Simulation summary

Q: What does PET-OMat-S (machine-learned potential) give for In2Ga2AlSb5 (I-4m2, tetragonal)?
A: The bulk modulus B is 41 GPa.

Q: What does r2SCAN+SOC give for Cu3Au-type NiPt3?
A: The near-Fermi-level density of states (DOS, window half-width ≈ 0.2 eV) is 1.360 states/eV per atom, the largest atomic spin magnetic moment is 0.958 Bohr magnetons and the maximum absolute local orbital moment is 0.074 Bohr magnetons.

Task: estimate the AM05 result for PtPd2NiGe2 (P-4m2, tetragonal) (remark: doubtful: it includes the strain energy of another functional's geometry).
Answer: ΔE_f -0.5 eV/atom

Q: What does WC give for NiGa2Se4 (I-4) (remark: doubtful: it includes the strain energy of another functional's geometry)?
A: The ΔE_f is -0.4 eV/atom.